Calculations on an In_Hf-F_O pair in monoclinic HfO2 (space group P21/c) with DFT (r2SCAN) yield a complex binding energy (F_O⁺ + In_Hf⁻ -> (F_O–In_Hf)⁰, energy cost of separating the pair) of 0.52 eV and a complex binding energy (F_O⁻ + In_Hf⁻ -> (F_O–In_Hf)²⁻, energy cost of separating the pair) of 1.06 eV.
With DFT (r2SCAN), we obtain for the (101) surface plane of WMo3 (space group Immm) (top layer W, then Mo) a work function of 3.94 eV.